First-principles data

We ran r2SCAN ΔSCF on r2SCAN+rVV10 geometries on a C atom (in C4F3; bonded to C and F, and to O of the surface; C-C 1.34 Å, C-F 1.36 Å, C-surface O 1.26 Å) of reacted hexafluorobutadiene (split into 3 × F (on La) and C4F3 (on La and O)) on clean (0001) surface of hexagonal La2O3 (surface concentration Γ = 0.83 nm⁻²) (remark: not checked against measurements; other products may be lower) and found that its initial-state contribution to the C 1s core-level shift relative to C bonded to 2 F and C in gas-phase C4F6 is -1.11 eV.